Crystal  Symmetry  Case  Functional  Result
Co3S4  I41/amd  -  DFT (PBEsol)  density of states within about 0.4 eV of the Fermi energy 0.621 states/eV per atom
InGaN2  Pmn21  S substituting for N (next to 3 Ga and 1 In), 6.25% S  DFT (PBE)  unit cell dimension a 3.439 Å; b-axis lattice constant 5.991 Å; c-axis length 5.592 Å; average nearest-neighbor distance at the 4-coordinate dopant site 2.420 Å; relative change in mean atomic volume 4.438 %